{"formula": "SrCaOsH6", "sg": "F-43m", "case": "(110)-oriented surface, 10.4 Å thick layer", "xc": "PW91", "remark": "doubtful: it includes the strain energy of another functional's geometry", "surface energy per unit area [J/m2]": 0.7}
{"formula": "MgO", "case": "neutral vacant magnesium site, O-rich environment, 54 atoms per supercell", "xc": "rVV10", "formation enthalpy [eV]": 2.4}
{"formula": "ordered RuGe0.5Si0.5", "case": "film, in (100) orientation,, approximately 10 Å thick, with Pd on the outermost Ge sites", "xc": "HSEsol", "WF [eV]": 4.6}
{"formula": "AlBN2", "case": "zinc-on-boron substitution in a sheet, 1 of 8 replaced", "xc": "DFT (LDA)", "WF [eV]": 5.7}
{"formula": "Hf3C2N", "sg": "Immm", "xc": "DFT (PBEsol)", "enthalpy of formation [eV per atom]": -1.4}
{"formula": "TaS2", "case": "indium-on-tantalum substitution in a sheet, dopant: In, 8.33%", "xc": "DFT (PBE)", "vertical height h between the lowest and highest atoms [Å]": 3.062, "average distance from the dopant site to its 6 nearest neighbors [Å]": 2.597, "relative change in area per atom [%]": 2.961}
{"formula": "NbWS4", "sg": "Cm", "case": "2D form, thickness 1 layer", "xc": "DFT (PBEsol)", "remark": "doubtful: it includes the strain energy of another functional's geometry", "enthalpy of formation [eV per atom]": -1.0}
{"formula": "TaIrSi2", "sg": "Pmn21", "xc": "revPBE", "near-Fermi-level density of states (DOS, window half-width ≈ 0.2 eV) [states/eV per atom]": 0.394}
{"formula": "MoReSe2S2", "case": "2D form", "xc": "DFT (LDA)", "WF [eV]": 4.6}
{"formula": "ScTaO4", "sg": "I-4m2", "xc": "MACE-MPA-0 (machine-learned potential)", "enthalpy of formation [eV per atom]": -3.4}
{"formula": "TaAs", "sg": "I41md", "case": "(100) surface, 3.4 Å film", "xc": "DFT (PBEsol)", "E_vac − E_CBM [eV]": 4.9}
{"formula": "Ir3Te4Se4", "sg": "P-1", "case": "neutral Ir-on-Te antisite (site 2 of 2), 33-atom cell", "xc": "DFT (PBEsol)", "near-Fermi-level density of states (DOS, window half-width ≈ 0.4 eV) [states/eV per atom]": 0.397}